Calculated properties

[DFT (r2SCAN)] Cu (Fm-3m), Co-P complex formed by replacing two Cu atoms with one Co and one P, 108-site supercell, 3.59 Å apart, on lattice sites 3.57 Å apart, sharing 4 host neighbours: shortest P-Cu interatomic distance = 2.52 angstrom, off-centre shift of phosphorus relative to its lattice site = 0.01 angstrom